First-principles data

Y6As5Te (C2/m); r²SCAN+rVV10; reflectance (λ = 450 nm): 36 %; reflectance (λ = 550 nm): 37 %; reflectance (λ = 633 nm): 34 %; reflectance (λ = 650 nm): 34 %
C26H22N4O2 (P-1); HSE; theoretical bandgap energy: 2.84 eV
Rh3Ni2Co4 (C2/m); r²SCAN; mean atoms-in-molecules (AIM) basin volume for Co: 10.6 Å3; mean atoms-in-molecules (AIM) basin volume for Ni: 10.8 Å3; mean atoms-in-molecules (AIM) basin volume for Rh: 14.5 Å3
C18H18N4O10S2 (P-1); r²SCAN + SOC; magnitude of the valence-band spin splitting: 0.00 meV; valence-band linear Rashba/Dresselhaus spin-splitting coefficient: 0.00 eV Å; conduction band spin-splitting energy: 0.00 meV; conduction-band spin-splitting constant α: 0.00 eV Å
ZrNpSrO6 (P-31c), 237Np Mössbauer resonance; r²SCAN; δ(Np) relative to NpAl2: -60 mm/s
HgAcIO6 (P312); r²SCAN; cell volume per atom: 15.7 Å³ per atom
Cs2Al2O9P2 (P-1); r²SCAN shifted to the HSE06 gap; RI at 589 nm (vibration direction 13° from a): 1.56; RI at 589 nm (vibration direction 31° from b): 1.56; refractive index (589 nm, 45° from c): 1.57
Rh3Sc2Y3 (Cmcm); r²SCAN; wavelength of the reflectance dip: 490 nm; dip reflectivity R_dip: 46 %
PaSr2Tl3O6 (C2/m); r²SCAN; principal component of the electric field gradient at the strontium site: 7.37 ×10²¹ V/m²; quadrupole asymmetry parameter for strontium: 0.42; magnitude of the Sr quadrupole coupling constant: 54.4 MHz; maximum strontium nuclear quadrupole resonance (NQR) frequency: 8.93 MHz; principal component of the electric field gradient at the protactinium site: 28.9 ×10²¹ V/m²; quadrupole asymmetry parameter for protactinium: 0.47
ZrYSb2 (R-3m); r²SCAN+rVV10; elastic stiffness C11: 137 GPa; elastic stiffness C12: 41.8 GPa; elastic stiffness C13: 65.2 GPa; elastic stiffness C33: 117 GPa; elastic stiffness C44: 69.6 GPa; elastic stiffness C14: 31.0 GPa
Zn6Sc2La (P6/mmm); r²SCAN; 5d orbital population per La atom (occupied states): 3.2; barycentre of the filled part of the La 5d band referenced to the Fermi energy: -2.16 eV; 4f orbital population per La atom (occupied states): 0.2; barycentre of the filled part of the La 4f band referenced to the Fermi energy: -1.33 eV; 3d orbital population per Sc atom (occupied states): 2.1; barycentre of the filled part of the Sc 3d band referenced to the Fermi energy: -1.51 eV
PtRhScY (P4mm); r²SCAN; free-carrier plasma energy without interband screening: 5.75 eV; minimum Drude plasma frequency over polarization directions: 5.42 eV; lowest plasmon frequency: 11.56 eV; Q_LSP (−ε′/ε″) at 633 nm: 0.62; percentage of solar radiation absorbed by an opaque slab: 38 %; daylight transmittance of a 10 nm film: 44 %